{"compound": "amorphous SiO2 with 4.1 OH per nm²", "system": "etch step (*O)3Si(OH) + HF(g) + H2O(g) → (*O)2SiF(OH) + *OH + H2O(g) (HF breaking the Si-O back bond, with H2O as the proton's relay), at a site where one Si atom starts bonded to O at 1.60, O at 1.63, O at 1.64, O at 1.64 Å, 1.45 nm² cell", "method": "ωB97M-V//r²SCAN+rVV10 with a CCSD(T) cluster correction", "remark": "not checked against measurements; a better way to the gas may need less; one patch of a glass that a learned potential made; one site of one small amorphous model; the surface is metastable, as it has a lower form", "E_des of the gaseous product [eV]": 0.68}